Computed values

We ran transition-state theory on optB88-vdW//r2SCAN+rVV10 on the reaction O-H* + Mo(NtBu)2(NMe2)2 → O-Mo(NtBu)2(NMe2)* + HNMe2 (Mo(NtBu)2(NMe2)2 = bis(tert-butylimido)bis(dimethylamido)molybdenum) at a full inhibitor layer of acetylacetone (enol) (bound by Hacac + OH* → C5H7O2* + H2O; 3.6 per nm²), less one molecule per cell, on amorphous Al2O3 with 7.2 OH per nm² (1.11 nm² cell, gas at 10 Pa) (remark: not checked against measurements; a lower path may exist; crowded by its periodic images; one patch of a glass that a learned potential made; the slab has a lower form; with estimated vibrations) and found that its log10 of the net turnover frequency in s⁻¹ at 150 °C, neglecting competing reactions is -15.1, its log10 of the net turnover frequency in s⁻¹ at 250 °C, neglecting competing reactions is -13.1 and its log10 of the net turnover frequency in s⁻¹ at 350 °C, neglecting competing reactions is -12.2.
When the reaction Mo(NtBu)2(NMe2)2 → Mo(NtBu)(NMe2)2* + NtBu* (Mo(NtBu)2(NMe2)2 = bis(tert-butylimido)bis(dimethylamido)molybdenum) at a full inhibitor layer of ethanol (bound by EtOH → C2H5O* + ½ H2; 5.9 per nm²) on bare Mo(110) surface (1.54 nm² cell, gas at 10 Pa) is calculated with transition-state theory on rev-vdW-DF2//r2SCAN+rVV10 (remark: not checked against measurements; a structure isn't fully relaxed; from a constrained structure, not a true saddle; the inhibitors move aside, over an unknown barrier; with estimated vibrations), the common logarithm of the forward reaction rate coefficient (per second, from the adsorbed state) at 250 °C is -37.7.
When propene adsorbed on bare Cu(111) (coverage 1.14 per nm², intact) is calculated with r2SCAN+rVV10 in VASP (remark: this method missed its lab check), the E_ads (negative for stable adsorption) is -0.65 eV.
When the ruthenium self-interstitial in ruthenium (Ru) (P6_3/mmc) (Ru-Ru dumbbell on Ru's site, lowest such form found) is calculated with r2SCAN + dilute-defect thermodynamics with r2SCAN vibrations (remark: not checked against measurements), the log₁₀ of the thermal-equilibrium defect concentration at 400 °C, in defects per lattice site is -54.7.
When (Li, P)-codoped w-AlN with Li on 4.17% and P on 4.17% of cation sites (stress-free, one quasi-random Al44Li2P2N48 cell) is calculated with r²SCAN, the v_L along c at constant D is 10.95 km s⁻¹.
When the gas-phase reaction of P(OH) with a free electron to produce P and the OH⁻ anion is calculated with PBE0-D3(BJ)//ωB97X-D3(BJ) (remark: not checked against measurements), the reaction threshold energy from thermochemistry at 0 K is 2.18 eV.
We ran rev-vdW-DF2//r2SCAN+rVV10 on the etch step (*O)SiF3 + HCl(g) + H2O(g) → *OH + H2O(g) + SiClF3(g) (HCl breaking the last Si-O back bond, with H2O as the proton's relay; once the site has reacted with 1 HF) on α-quartz SiO2(0001) with 9.7 geminal silanols per nm² (1.44 nm² cell) (remark: not checked against measurements; a better way to the gas may need less) and found that its ΔE for desorbing both volatile reaction products is 1.27 eV.
When the elementary step RhCl(PF3)2* + Al* → Rh(PF3)2* + AlCl* on Rh(211) is calculated with rev-vdW-DF2 (remark: this method missed its lab check; a bond is so stretched that an adsorbate may be little more than its pieces; the barrier may be far too high, as the path may not begin at the reactant's lowest pose; only an estimate, as no saddle converged), the E_a relative to separately adsorbed reactants is 0.39 eV.
When the Rb–Bi pair (neutral atoms, isolated) (lowest electronic state found, relative to the separate atoms) is calculated with scalar-relativistic ωB97M-V (remark: not checked against measurements; lacks spin-orbit coupling, which matters here), the E_int at R = 1.1 Å is 191.9 eV, the E_int at R = 1.2 Å is 130.3 eV, the E_int at R = 1.3 Å is 89.93 eV, the E_int at R = 1.4 Å is 62.63 eV, the E_int at R = 1.5 Å is 43.81 eV and the E_int at R = 1.6 Å is 30.70 eV.
We ran LAK on r2SCAN geometries on an O atom (neighbours In at 2.07 Å (which has 5 O), In at 2.18 Å (4 O), In at 2.25 Å (5 O), In at 2.44 Å (6 O); 3.7 Å from the defect) at interstitial H (charge -1; as H on metal; nearest metals In at 1.7 Å, Zn at 3.2 Å, Ga at 3.4 Å, Ga at 3.7 Å and Zn at 3.8 Å) in low-density amorphous InGaZnO4 (4.75 g/cm³) (remark: such values missed their lab check; a learned potential made the glass; usually not the lowest form at this charge) and found that its ¹⁷O quadrupolar coupling constant C_Q is -2.17 MHz and its electric-field-gradient (EFG) asymmetry η is 0.23.
When La/Ta co-substituted Pca2₁ HfO2 (La on 6.25% of cation sites, Ta on 6.25% of cation sites) ((001) film at +2% biaxial strain, one quasi-random Hf28La2Ta2O64 cell) is calculated with PBEsol (remark: not checked against measurements), the cell parameter a is 5.356 angstrom, the b is 5.158 angstrom and the lattice constant c is 5.018 angstrom.
When chlorine at the tellurium position in α-bismuth telluride (on the 3a site with 6 Bi neighbours at a mean 3.27 Å) is calculated with DD-RSH-CAM + a hydrogenic model with r2SCAN's band mass (remark: spin-orbit coupling matters here, and is left out; this method missed its lab check), the trap level E_t − E_v (+1/0) is 0.70 eV and the trap depth E_c − E_t (+1/0) is 0.00 eV.
When the reaction HCl* + O* → OH* + Cl* on Si-terminated C49-TiSi2(021) (axes a < c < b) is calculated with rev-vdW-DF2 (remark: not checked against measurements), the surface reaction energy ΔE, each adsorbate in its own cell is -1.26 eV.
When a Zn atom (bonded to 5 O at 1.94 to 2.48 Å) in amorphous indium gallium zinc oxide with an atomic ratio of In:Ga:Zn = 3:1:2 (defect-free, quenched sample 4) is calculated with r²SCAN (remark: such values missed their lab check; a learned potential made the glass), the ⁶⁷Zn NMR quadrupolar coupling parameter C_Q is -24.3 MHz and the electric-field-gradient (EFG) asymmetry η is 0.87.
When gaseous MgCl(SH)⁻ (doublet, anion of: chloro(sulfanyl)magnesium) is calculated with ωB97X-D3(BJ), the Hirshfeld atomic charge of Mg is 0.00 e, the Hirshfeld atomic charge of Cl is -0.51 e, the Hirshfeld partial charge of the hydrosulfido ligand is -0.49 e, the Hirshfeld spin population ρ_spin(Mg) is 0.87, the Hirshfeld spin population ρ_spin(Cl) is 0.05 and the Hirshfeld spin population on the sulfanyl ligand is 0.08.
We ran detailed balance with unit sticking on optB88-vdW//rev-vdW-DF2 on SiH3OC(CH3)(CHC(CH3)(O))* on Si-terminated IrSi(011) (b < a < c setting) (remark: the same calculation in rev-vdW-DF2 missed its lab check on binding energies; a lower, chelated state may have been missed) and found that its log10 of the rate constant for desorption in s⁻¹ at 200 °C is 0.7, its log10 of the rate constant for desorption in s⁻¹ at 300 °C is 4.0 and its log10 of the rate constant for desorption in s⁻¹ at 400 °C is 6.2.
We ran HISS on an interstitial nitrogen atom in diamond cubic silicon (Fd-3m) (net spin 0 μB at charge +1 and 1 μB at charge 0) (remark: such values missed their lab check) and found that its structural relaxation energy of the q = +1 state from the atomic positions of the q = 0 state is 0.19 eV, its Huang–Rhys factor S for relaxation in charge state +1 from the geometry of charge state 0 is 8.1, its effective vibrational quantum ħΩ at charge +1 along the generalized coordinate Q between charge states +1 and 0 is 23 meV, its structural relaxation energy of the q = 0 state from the atomic positions of the q = +1 state is 0.10 eV, its Huang–Rhys factor S for relaxation in charge state 0 from the geometry of charge state +1 is 4.3 and its effective vibrational quantum ħΩ at charge 0 along the generalized coordinate Q between charge states +1 and 0 is 24 meV.
We ran HSE06 (relaxed in HSE06) on STHs (O-O peroxide defect, q = +2) in a-In-Zn-O (In/Zn = 1/3) (remark: a learned potential made the glass; not checked against measurements, and a related check on crystals missed) and found that its standard deviation over sites at the top of the valence band of the effective correlation energy U is 0.21 eV.
We ran transition-state theory on rev-vdW-DF2//r2SCAN+rVV10 on MoO2Cl2 adsorbed on a full inhibitor layer of benzotriazole (bound by benzotriazole + NH2* → C6H4N3* + NH3; 3.4 per nm²) on amorphous Si3N4 with 4.3 NH2 and 4.3 NH per nm² (1.16 nm² cell) (remark: not checked against measurements; one patch of a glass that a learned potential made; the slab has a lower form; with estimated vibrations) and found that its log10(k_des/s⁻¹) for molecular desorption at 250 °C is 12.1.
We ran ωB97M-V/SMD//B3LYP-D4 on the third transition state in the aqueous cleavage of the Si-O bond of Si(OH)2F-OSiH3 (a cluster model of SiO2) by HF with H3O⁺ (3 further explicit waters, etchant at 1 mol/L, its parts already together, associative path; at this point: Si-O breaks) and found that its WBI(Si–O_leaving) is 0.21, its IAO charge on the central Si atom is 2.02 e and its leaving O atom charge (IAO) is -0.86 e.
When W single atom on pristine 1T-phase TiS2 monolayer, free-standing is calculated with HSE06+rVV10 on r2SCAN+rVV10 geometries (remark: not checked against measurements; a trap on the path costs more to leave; assumes that the spin changes freely), the cross-layer diffusion barrier starting at the landing site is 0.72 eV.
When Hf3Cu4Ge2 (P-62m) (r2SCAN structure) is calculated with PBEsol + Boltzmann transport with a constant mean free path (remark: the same calculation in r2SCAN missed its lab check), the Hall carrier concentration n_H at 295 K (from the magnitude of the mean R_H) is 1.11 ×10²² cm⁻³ and the carrier Hall mobility normalised to a mean free path of 1 nm at 295 K is 1.90 cm²/(V s).
We ran r2SCAN with half a core hole on an O atom (neighbours In at 2.13 Å (which has 5 O), In at 2.14 Å (5 O), In at 2.16 Å (5 O), In at 2.22 Å (6 O)) in amorphous indium gallium zinc oxide with an atomic ratio of In:Ga:Zn = 10:1:1 (defect-free, quenched sample 3, rearranged to a lower form, 1 eV broadening, energy scale calibrated to ZnO's measured peak) (remark: not checked against measurements; a learned potential made the glass) and found that its X-ray absorption cross-section σ at O K-edge peak 1 of 4 is 1.02 Mb, its O K-edge XANES peak height (absolute cross section, 2nd of 4 peaks) is 0.78 Mb, its O K-edge XANES peak cross-section (peak 3 of 4) is 0.78 Mb and its O K-edge XAS intensity at the top of peak 4 of 4 (as a cross section) is 0.50 Mb.
When the gas-phase ligand exchange SiCl(CH3)3 + SiH2Cl2 → SiCl2(CH3)2 + SiH2ClCH3 is calculated with transition-state theory with Eckart tunneling on PBE0-D3(BJ)//ωB97X-D3(BJ) (remark: not checked against measurements), the log₁₀ of the rate coefficient in cm³ molecule⁻¹ s⁻¹ at 100 °C in the high-pressure limit is -46.7, the log₁₀ of the rate coefficient in cm³ molecule⁻¹ s⁻¹ at 200 °C in the high-pressure limit is -40.2, the log₁₀ of the rate coefficient in cm³ molecule⁻¹ s⁻¹ at 300 °C in the high-pressure limit is -35.9 and the log₁₀ of the rate coefficient in cm³ molecule⁻¹ s⁻¹ at 400 °C in the high-pressure limit is -32.8.